Computed values

Compound & Symmetry & Method & Remark & ZrSn$_2$S$_4$Se$_2$–ZrPt$_2$S$_4$Se$_2$ mixing energy (Cm endmembers as reference) [meV atom⁻¹] \\
\hline
ZrSnPtS4Se2 & Cm & rev-vdW-DF2 & doubtful: the cell and its end members may not have kept one structure & 0.027 \\